monoclinic ZrO$_2$ in P2$_1$/c, Y-for-Zr substitution next to a Cl-for-O substitution ($\mathrm{Y_{Zr}}$–$\mathrm{Cl_{O}}$), charge -1, spin 1/2, on the O site with 3 Zr at a mean 2.09 Å, about C1 symmetry, nucleus: Zr with 7 O at 2.00 to 2.34 Å, 3.29 Å from the atom with the most spin; HSE06 (remark: hardly checked against measurements for such a metal; much of the isotropic part may be the PAW potential's error; the isotropic part is numerically unsure by about 3 MHz; the orbital term is left out, and may be large; the isotropic part lacks core polarization); isotropic ⁹¹Zr HFCC: 4.33 MHz
HfZrO4 in Pc, W on Hf's site next to a vacancy of Zr, polar orthorhombic phase, Hf and Zr in alternate (001) planes, charge -1, spin 1/2, about C1 symmetry, nucleus: Zr with 7 O at 2.04 to 2.31 Å, 3.22 Å from the atom with the most spin; HSE06 (remark: this charge is never the stable one; the isotropic part is numerically unsure by about 3 MHz; the isotropic part lacks core polarization); isotropic ⁹¹Zr HFCC: 1.89 MHz